DFT-PBEsol gives RhSc₄Mg₃ (space group P4/mmm) a wavenumber of the lowest-lying optical phonon at the Brillouin zone centre (negative if imaginary) of 63.12 1/cm. DFT-PBEsol predicts that RhGaSb (space group F-43m) has a wavenumber of the lowest-lying optical phonon at the Brillouin zone centre (negative if imaginary) of 144.0 1/cm.